Computed values

Ca2ScBiO6 [P21/c], (010) surface, 11.5 Å film by DFT (LDA) (remark: doubtful: it includes the strain energy of another functional's geometry) → surface energy 1.4 J/m2
BaSrPtO3 [No. 12], (100) slab, slab thickness = 19.4 Å by DFT (r2SCAN) → surface energy 0.6 J/m2
SrMgAgAl2 [No. 44], (010) slab, slab thickness = 4.5 Å by DFT (PBEsol) → surface energy 0.9 J/m2
MgYPd2 [P4/mmm], (110) surface, 4.8 Å film by PET-OMat-S (machine-learned potential) → surface energy 0.9 J/m2
AuSn [No. 62], (001) slab, slab thickness = 11.1 Å by DFT (PBEsol) → surface energy 0.7 J/m2
PtAg3 [Pm-3m], (311) surface, 6.0 Å film by hybrid DFT (HSE06) (remark: doubtful: it includes the strain energy of another functional's geometry) → surface energy 1.2 J/m2
MnCo3B2 [No. 42], (110) slab, slab thickness = 5.4 Å by DFT (r2SCAN) → surface energy 2.7 J/m2
Pd2Sn3 [P63/mmc], (0001) surface, 6.5 Å film by HISS (remark: doubtful: it includes the strain energy of another functional's geometry) → surface energy 0.9 J/m2
L10 PtHg, (110) slab, slab thickness = 16.8 Å by MACE-MPA-0 (machine-learned potential) → surface energy 0.7 J/m2
TaRhP [No. 62], (010) slab, slab thickness = 5.6 Å by DFT (PBEsol) → surface energy 2.5 J/m2
Al2BAs3 [No. 44], (010) slab, slab thickness = 11.4 Å by PET-OMAD-S (machine-learned potential) → surface energy 1.0 J/m2
Ta7Rh6 [No. 166], (10-11) slab, slab thickness = 4.4 Å by hybrid DFT (HSE06) (remark: doubtful: it includes the strain energy of another functional's geometry) → surface energy 2.8 J/m2
V2Rh3 [No. 71], (010) slab, slab thickness = 5.4 Å by DFT (PBEsol) (remark: doubtful: the cell's symmetry or starting geometry may have kept it from a lower structure) → surface energy 3.1 J/m2
NaC [No. 71], (010) slab, slab thickness = 16.2 Å by DFT (PBEsol) → surface energy 0.5 J/m2
RuRh2Pd [R-3m], (11-20) surface, 6.7 Å film by hybrid DFT (HSE06) (remark: doubtful: it includes the strain energy of another functional's geometry) → surface energy 2.4 J/m2
MnNi5 [No. 189], (10-10) slab, slab thickness = 3.7 Å by MEAM (force field) → surface energy 1.8 J/m2